Computed values

formula & theory & remark & result \\
\hline
surface step Ta(CH3O)2* + H* ⟶ Ta(CH3O)* + CH3OH* on Al3Ta(110) terminated by Al & rev-vdW-DF2 & the saddle is only one stage's, and another may be higher; DFT didn't follow the whole path & tantalum-oxygen distance in the activated complex (bond being broken) 3.18 Å; length of the forming O-H bond in the transition state 0.99 Å; magnitude of the TS imaginary frequency with the slab atoms held fixed 74 cm-1; net adsorbate charge at the transition state from Bader analysis -0.29 e; ZPE correction to the forward barrier 0.12 eV \\
splitting of surface-bound Ta(CH3OH)(NH) into surface-bound Ta(NH) and CH3OH on the nitrogen-terminated (10-11) face of the epsilon phase of TaN & rev-vdW-DF2 & - & tantalum-oxygen distance in the activated complex (bond being broken) 2.93 Å; magnitude of the TS imaginary frequency with the slab atoms held fixed 101 cm-1; net adsorbate charge at the transition state from Bader analysis 0.45 e; ZPE correction to the forward barrier -0.04 eV \\
reaction TaCp(CO)3* → TaCp(CO)2* + CO* on Si-terminated TaSi2(10-12) & rev-vdW-DF2 & the barrier may be far too high, as the path may not begin at the reactant's lowest pose; an earlier saddle may be higher & tantalum-oxygen distance in the activated complex (bond being broken) 2.78 Å; magnitude of the TS imaginary frequency with the slab atoms held fixed 99 cm-1; net adsorbate charge at the transition state from Bader analysis -0.17 e; ZPE correction to the forward barrier -0.01 eV \\